When a Ga atom (bonded to 4 O; 3.32 Å from the defect) at interstitial H (charge -1; as a hydroxyl; nearest metals In at 2.5 Å, In at 2.5 Å, In at 2.8 Å, Zn at 2.8 Å and In at 3.0 Å) in a-InGaZnO4 obtained at a quenching rate of 270 K ps⁻¹ is calculated with r2SCAN (remark: not checked against measurements; a learned potential made the glass; metals trap two of the electrons, and in HSE06 such forms are almost never as stable as charge +1; without the cell's charged background, about 0.2 eV higher per unit of positive charge; with the core hole its sign may differ), the initial-state Ga 1s core-level binding energy shift relative to the Ga average in the defect-free film is 0.63 eV and the initial-state chemical shift of the Ga 1s XPS binding energy from the same atom's defect-free value is -0.03 eV.